Computed values

With r2SCAN+U shifted to the HSE06 gap, we obtain for trigonal sodium barium cerium chloride NaBaCeCl₆ (space group P3̄1c, no. 163) a n_⊥c (λ = 589 nm) of 1.59 and an index of refraction along c at a wavelength of 589 nm of 1.58.